Simulation summary

Task: estimate the r²SCAN result for Ir2CuZn in No. 99 (uniaxially strained by -0.75% along [100]).
Answer: lowest zone-centre optic mode frequency (negative when imaginary) 107.7 cm-1

Q: What does MN12-SX give for Cu2GaAlTe2Se2 in No. 5?
A: The calculated bandgap energy is 1.55 eV.

Q: What does PBEsol+DMFT give for TiAgB in No. 63?
A: The calculated bandgap energy is 0.00 eV.

Q: What does GGA-PBEsol give for B5N4As in No. 82?
A: The hole effective mass (harmonic mean over directions) is 0.609 m₀, the G_Hill is 272.0 GPa, the isotropic Young's modulus in the Voigt–Reuss–Hill (VRH) scheme is 622.7 GPa, the C11 is 622.0 GPa and the C12 is 103.2 GPa.